Task: estimate the DFT (r2SCAN) result for the (010) surface of Y5ZrN6 (space group C2/m) (10.2 Å film).
Answer: mean distance to the closest neighbouring atom 2.240 Å, slab thickness between the outermost nuclei 8.423 Å and shortest interatomic distance 2.074 Å

Q: What does DFT (r2SCAN) give for the (110) surface plane of TiRu2Pt2Al3 (space group P4mm, no. 99) (6.5 Å thin film)?
A: The mean distance to the closest neighbouring atom is 2.542 Å, the slab thickness between the outermost nuclei is 4.594 Å and the shortest interatomic distance is 2.448 Å.

Task: estimate the DFT (PBEsol) result for a (010) film of Li2TlCl3 (about 8 Å thick (on the ordered crystal's own axes), with Cs for the outermost Tl).
Answer: mean distance to the closest neighbouring atom 2.507 Å, thickness between the outermost atoms 5.488 Å and substituent–host NN distance in the slab 3.388 Å

Task: estimate the DFT (PBEsol) result for a slab model of the (100) surface of PdF4 (thickness of about 12 Å, with substitution of the outermost F by Cl).
Answer: mean distance to the closest neighbouring atom 1.913 Å, thickness between the outermost atoms 11.86 Å and substituent–host NN distance in the slab 2.179 Å

Task: estimate the HSE06+D3 result for a 2D slab of InGaS2 (space group Cm, no. 8) (2 ML).
Answer: mean distance to the closest neighbouring atom 2.390 Å, thickness between the outermost atoms 8.003 Å and average spacing between neighboring layers 5.031 Å

Task: estimate the DFT (r2SCAN) result for the (110) surface plane of Y3Cu4Zn2 (space group C2/m, no. 12) (3.9 Å thin film).
Answer: mean distance to the closest neighbouring atom 2.574 Å, slab thickness between the outermost nuclei 2.971 Å and shortest interatomic distance 2.478 Å

Q: What does hybrid DFT (HSE06) give for the (100) surface of K2SnBr4 (space group C2/m) (18.6 Å film)?
A: The mean distance to the closest neighbouring atom is 3.074 Å, the slab thickness between the outermost nuclei is 16.66 Å and the shortest interatomic distance is 2.916 Å.

Q: What does DFT (r2SCAN) give for the (101) surface plane of Ti5AlPb2 (space group I4/mcm, no. 140) (6.9 Å thin film)?
A: The mean distance to the closest neighbouring atom is 2.737 Å, the slab thickness between the outermost nuclei is 5.914 Å and the shortest interatomic distance is 2.643 Å.

Q: What does DFT (r2SCAN) give for the (010) surface plane of W7Ag (space group Cmmm, no. 65) (6.6 Å thin film)?
A: The mean distance to the closest neighbouring atom is 2.677 Å, the slab thickness between the outermost nuclei is 4.645 Å and the shortest interatomic distance is 2.617 Å.

Task: estimate the HSE06+D3 result for a sheet of TiCl2 (space group Fmm2) (3 layers).
Answer: mean distance to the closest neighbouring atom 2.436 Å, thickness between the outermost atoms 16.08 Å and average spacing between neighboring layers 6.465 Å

Task: estimate the DFT (r2SCAN) result for the (101) surface plane of Mg2Sc2Ir4B (space group I4/mmm, no. 139) (18.7 Å thin film).
Answer: mean distance to the closest neighbouring atom 2.276 Å, slab thickness between the outermost nuclei 17.87 Å and shortest interatomic distance 2.054 Å

Q: What does DFT (r2SCAN) give for the (11-20) surface plane of SrOs2O6 (space group P-31m, no. 162) (10.6 Å thin film)?
A: The mean distance to the closest neighbouring atom is 1.938 Å, the slab thickness between the outermost nuclei is 10.44 Å and the shortest interatomic distance is 1.684 Å.